transition state in the aqueous cleavage of the W-N bond of WO2(OH)-NHWO2OH (a cluster model of the oxidised surface of a nitride of W) by water, 3 further explicit waters, in pure water, hydrolysis; at this point: W-N breaks; ωB97M-V/SMD//B3LYP-D4; intrinsic atomic orbital charge on the central W 2.10 e; intrinsic atomic orbital charge on the leaving N -0.93 e